First-principles data

With DFT-r2SCAN, we obtain for the (100) surface of Co3NiCu3 (I4mm) (5.0 Å film) a surface energy σ of 2.08 J/m2.
Calculations on the Au3Bi5Sb (10-10) surface (No. 157) (11.7 Å film) with vdW-DF-cx (remark: doubtful: it includes the strain energy of another functional's geometry) yield a surface energy σ of 0.72 J/m2.
Calculations on the ordered Rb0.5K0.5CdAs (11-20) surface (No. 164) (11.3 Å film) with DFT-HSE06 yield a surface energy σ of 0.43 J/m2.
Calculations on the Sc6SiSe5 (010) surface (No. 12) (11.5 Å film) with DFT (LDA) (remark: doubtful: it includes the strain energy of another functional's geometry) yield a surface energy σ of 1.07 J/m2.
With DFT-HSE06, we obtain for the Sr4SnP (101) surface (No. 123) (17.4 Å film) (remark: doubtful: it includes the strain energy of another functional's geometry) a surface energy σ of 0.41 J/m2.
Calculations on the Ti2InS (11-20) surface (No. 160) (8.4 Å film) with PET-OMAD-S (machine-learned potential) yield a surface energy σ of 1.39 J/m2.
Calculations on the BaAgSn (100) surface (No. 129) (9.7 Å film) with PBEsol+SOC yield a surface energy σ of 0.64 J/m2.
Calculations on the PtNiCu3 (110) surface (No. 44) (4.2 Å film) with DFT-r2SCAN yield a surface energy σ of 1.67 J/m2.
Calculations on the VWAsP (100) surface (No. 31) (9.8 Å film) with DFT-HSE06 (remark: doubtful: it includes the strain energy of another functional's geometry) yield a surface energy σ of 2.08 J/m2.
With DFT-HSE06, we obtain for the (101) surface of Ca2Pd3 (P4/mbm) (10.7 Å film) (remark: doubtful: it includes the strain energy of another functional's geometry) a surface energy σ of 0.91 J/m2.
Calculations on the Sr2GdO4 (100) surface (No. 55) (6.1 Å film) with DFT-HSE06 (remark: doubtful: it includes the strain energy of another functional's geometry) yield a surface energy σ of 1.27 J/m2.
With PET-OMat-S (machine-learned potential), we obtain for the ordered In0.25Al0.75P (010) surface (No. 8) (7.9 Å film) a surface energy σ of 0.70 J/m2.
With PET-MAD-S 1.6 (machine-learned potential), we obtain for the YIrPtSi2 (100) surface (No. 129) (6.1 Å film) a surface energy σ of 1.82 J/m2.
Calculations on the MgCu5 (110) surface (No. 12) (10.0 Å film) with DFT-HSE06 (remark: doubtful: it includes the strain energy of another functional's geometry) yield a surface energy σ of 1.39 J/m2.
With r2SCAN+D3(BJ)+SOC, we obtain for the ordered Hf0.2Ti0.8C (001) surface (No. 87) (8.7 Å film) (remark: doubtful: it includes the strain energy of another functional's geometry) a surface energy σ of 2.21 J/m2.
With DFT-HSE06, we obtain for the MnFe4PtNi2 (010) surface (No. 8) (5.4 Å film) (remark: doubtful: it includes the strain energy of another functional's geometry) a surface energy σ of 1.82 J/m2.
Calculations on the (111) surface of Pd6BBi2 (Fm-3m) (4.8 Å film) with PET-OMAD-S (machine-learned potential) yield a surface energy σ of 0.79 J/m2.
Calculations on the PtCuAl (110) surface (No. 216) (10.2 Å film) with DFT-PBEsol yield a surface energy σ of 1.36 J/m2.
With SevenNet-0 (machine-learned potential), we obtain for the BaAgF6 (010) surface (No. 12) (7.7 Å film) (remark: doubtful) a surface energy σ of 0.10 J/m2.
With PET-MAD-S 1.6 (machine-learned potential), we obtain for the (100) surface of Y8Ti (I4/mmm) (10.4 Å film) a surface energy σ of 1.15 J/m2.
Calculations on the CaScHf2N4 (110) surface (No. 74) (11.4 Å film) with r2SCAN+D3(BJ)-ATM yield a surface energy σ of 1.49 J/m2.
With optB88-vdW, we obtain for the Nb2ZnAl3 (10-10) surface (No. 194) (4.4 Å film) (remark: doubtful: it includes the strain energy of another functional's geometry) a surface energy σ of 1.90 J/m2.
Calculations on the LaYAgAl (110) surface (No. 99) (10.1 Å film) with r2SCAN+SOC yield a surface energy σ of 1.00 J/m2.
Calculations on the Mg3CuAl3Ge2 (10-10) surface (No. 189) (5.8 Å film) with PET-OMat-S (machine-learned potential) yield a surface energy σ of 0.82 J/m2.
With DFT-r2SCAN, we obtain for the NiBi (100) surface (No. 63) (5.5 Å film) a surface energy σ of 0.78 J/m2.
With vdW-DF3-opt1, we obtain for the Ti3MoCu2 (110) surface (No. 123) (8.9 Å film) (remark: doubtful: it includes the strain energy of another functional's geometry) a surface energy σ of 2.18 J/m2.
With r2SCAN+rVV10, we obtain for the (110) surface of Hf3Fe2Cu (P4/mmm) (6.6 Å film) a surface energy σ of 2.45 J/m2.
Calculations on the half-Heusler MgPdSb (110) surface (No. 216) (11.1 Å film) with vdW-DF2 (remark: doubtful: it includes the strain energy of another functional's geometry) yield a surface energy σ of 0.66 J/m2.
With DFT-PBEsol, we obtain for the PdNiAu6 (100) surface (No. 139) (8.1 Å film) a surface energy σ of 1.41 J/m2.
With PET-OMAD-S (machine-learned potential), we obtain for the Sc2Ag2Al (110) surface (No. 65) (4.2 Å film) a surface energy σ of 1.42 J/m2.
With DFT (LDA), we obtain for the (100) surface of V4NiGa (Cmmm) (5.9 Å film) (remark: doubtful: it includes the strain energy of another functional's geometry) a surface energy σ of 2.75 J/m2.
With DFT-r2SCAN, we obtain for the CoPS (010) surface (No. 31) (13.1 Å film) a surface energy σ of 1.64 J/m2.